{"compound": "trigonal ordered PbS0.8Te0.2", "space_group": "P3m1, #156", "method": "r2SCAN", "remark": "without LO-TO splitting", "highest-frequency Γ mode without LO–TO splitting [cm^-1]": 248}
{"compound": "tetragonal NiBa3O4", "space_group": "I4/mmm, #139", "method": "PBEsol", "remark": "without LO-TO splitting", "highest-frequency Γ mode without LO–TO splitting [cm^-1]": 589}
{"compound": "tetragonal PtRu", "space_group": "P4/mmm, #123", "method": "PBEsol", "remark": "without LO-TO splitting", "highest-frequency Γ mode without LO–TO splitting [cm^-1]": 212}
{"compound": "rhombohedral ordered MgSe0.25Te0.75", "space_group": "R3m, #160", "system": "-1.6% biaxial strain parallel to (0001)", "method": "PBEsol", "remark": "without LO-TO splitting", "highest-frequency Γ mode without LO–TO splitting [cm^-1]": 309}